Calculated properties

Compound, System, Functional, Remark, Length of the shortest ruthenium–ruthenium bond [angstrom], Upper end of the Ru–Ru bond-length range [angstrom], Shortest Ru–C_ads bond distance [angstrom], Longest Ru–C(ads) bond length [angstrom]
0.25 ML O(hcp)/Ru(0001)-(2×2), "surface Ru atom (bonded to 9 Ru, and to 2 C of the adsorbate; 1.0 Å below the adsorbate-free surface's top heavy atom) beside intact adsorbed Pt(MeCp)Me3, surface coverage 0.99 nm⁻²", r2SCAN+rVV10, "partly dissociated, with a bond stretched by over 18%", 2.64, 2.73, 2.32, 2.47